First-principles data

RuCl2(CO)3* → RuCl(CO)3* + Cl* on Ru(0001) precovered with 7.9 NH/nm², simulation cell of 1.02 nm² in the surface plane by optB88-vdW//rev-vdW-DF2 (remark: the same calculation in rev-vdW-DF2 missed its lab check on clean surfaces' barriers; the barrier may be too high, as the path starts above the reactants' lowest state; the layer rearranges into a higher form than its reference, and a lower one may exist) => apparent activation energy relative to the gas-phase reactant -2.68 eV, coverage-induced shift of the transition-state energy from its clean-surface value, both relative to the gas phase 2.04 eV